{"compound": "Ca3Bi2O8", "space_group": "I41/a", "system": "(211)-oriented surface", "method": "r2SCAN meta-GGA", "surface energy per unit area [J/m^2]": 0.9}
{"compound": "BaGeAs2", "space_group": "I-42d", "system": "(100) surface", "method": "r2SCAN meta-GGA", "surface energy per unit area [J/m^2]": 0.6}
{"compound": "RbPd2P2", "space_group": "P4/mmm", "system": "(001) surface", "method": "r2SCAN meta-GGA", "surface energy per unit area [J/m^2]": 0.3}
{"compound": "PbW2O6", "space_group": "Fm-3m", "system": "(210) surface", "method": "r2SCAN meta-GGA", "surface energy per unit area [J/m^2]": 1.2}
{"compound": "ScTi3C4", "space_group": "Pm-3m", "system": "(211)-oriented surface", "method": "r2SCAN meta-GGA", "surface energy per unit area [J/m^2]": 2.1}
{"compound": "Ti3SnO7", "space_group": "P21/m", "system": "(011) surface", "method": "r2SCAN meta-GGA", "surface energy per unit area [J/m^2]": 0.6}
{"compound": "ScGa2", "space_group": "Cmcm", "system": "(011)-oriented surface", "method": "r²SCAN+rVV10", "surface energy per unit area [J/m^2]": 1.3}
{"compound": "Mg3ZnO4", "space_group": "Pm-3m", "system": "(110)-oriented surface", "method": "r²SCAN+rVV10", "surface energy per unit area [J/m^2]": 1.8}
{"compound": "Na2MgMnF6", "space_group": "Pna21", "system": "(001)-oriented surface", "method": "r²SCAN+U", "surface energy per unit area [J/m^2]": 0.7}
{"compound": "Sc4Co2Cd2In3", "space_group": "P2/m", "system": "(10-2) surface", "method": "r2SCAN meta-GGA", "surface energy per unit area [J/m^2]": 1.2}
{"compound": "PbGd2S4", "space_group": "I-42d", "system": "(100)-oriented surface", "method": "r2SCAN meta-GGA", "remark": "may be polar", "surface energy per unit area [J/m^2]": 0.8}
{"compound": "CsFeAlH6", "space_group": "P312", "system": "(0001)-oriented surface, alternative termination, non-spin-polarized", "method": "r²SCAN+rVV10", "remark": "may be polar", "surface energy per unit area [J/m^2]": 0.9}
{"compound": "CaSiTeO6", "space_group": "P312", "system": "(2-1-12)-oriented surface", "method": "r2SCAN meta-GGA", "surface energy per unit area [J/m^2]": 1.2}
{"compound": "C40 TaSi2", "space_group": "P6422", "system": "(11-20)-oriented surface", "method": "r2SCAN meta-GGA", "surface energy per unit area [J/m^2]": 2.3}
{"compound": "Mg2MnNb2O8", "space_group": "C2/c", "system": "(001)-oriented surface", "method": "r²SCAN+U", "surface energy per unit area [J/m^2]": 1.1}
{"compound": "GaSn2Br5", "space_group": "I4/mcm", "system": "(114)-oriented surface", "method": "r²SCAN+rVV10", "surface energy per unit area [J/m^2]": 0.2}
{"compound": "V3W", "space_group": "Pm-3n", "system": "(110)-oriented surface", "method": "r2SCAN meta-GGA", "surface energy per unit area [J/m^2]": 2.9}
{"compound": "gamma-TiCu", "space_group": "P4/nmm", "system": "(101) surface", "method": "r2SCAN meta-GGA", "surface energy per unit area [J/m^2]": 2.3}
{"compound": "TlAgTe", "space_group": "Pnma", "system": "(112) surface", "method": "r²SCAN+rVV10", "surface energy per unit area [J/m^2]": 0.4}
{"compound": "SiO(O2)", "space_group": "C2/c", "system": "(22-1)-oriented surface", "method": "r2SCAN meta-GGA", "surface energy per unit area [J/m^2]": 0.1}
{"compound": "RhB", "space_group": "P63/mmc", "system": "(10-13)-oriented surface", "method": "r2SCAN meta-GGA", "surface energy per unit area [J/m^2]": 2.1}
{"compound": "HgCd3Sb3As2P3", "space_group": "P21", "system": "(10-1)-oriented surface", "method": "r2SCAN meta-GGA", "surface energy per unit area [J/m^2]": 0.4}
{"compound": "LuInO3", "space_group": "R-3", "system": "(10-14)-oriented surface", "method": "r2SCAN meta-GGA", "surface energy per unit area [J/m^2]": 1.5}
{"compound": "M-NdNbO4", "system": "(010)-oriented surface", "method": "r2SCAN meta-GGA", "surface energy per unit area [J/m^2]": 0.8}
{"compound": "SiSF8", "space_group": "R3", "system": "(0001)-oriented surface", "method": "r²SCAN+rVV10", "surface energy per unit area [J/m^2]": 0.2}
{"compound": "Co3Ge4Si3", "space_group": "Im-3m", "system": "(332)-oriented surface, NM calculation", "method": "r2SCAN meta-GGA", "surface energy per unit area [J/m^2]": 1.1}
{"compound": "Nb4WSi3", "space_group": "I4/mcm", "system": "(111)-oriented surface", "method": "r2SCAN meta-GGA", "surface energy per unit area [J/m^2]": 2.5}
{"compound": "Sr2ZrGeO6", "space_group": "Fm-3m", "system": "(211)-oriented surface", "method": "r2SCAN meta-GGA", "surface energy per unit area [J/m^2]": 1.5}
{"compound": "FeAsSe", "space_group": "P21/c", "system": "(010) surface, no spin", "method": "r2SCAN meta-GGA", "surface energy per unit area [J/m^2]": 1.1}
{"compound": "ScW4C5", "space_group": "P63/mmc", "system": "(10-12)-oriented surface", "method": "r2SCAN meta-GGA", "surface energy per unit area [J/m^2]": 3.2}
{"compound": "Nb6IrSi", "space_group": "F4132", "system": "(211) surface", "method": "r2SCAN meta-GGA", "surface energy per unit area [J/m^2]": 2.5}
{"compound": "Sc2CdZn", "space_group": "Fm-3m", "system": "(331)-oriented surface", "method": "r2SCAN meta-GGA", "surface energy per unit area [J/m^2]": 1.4}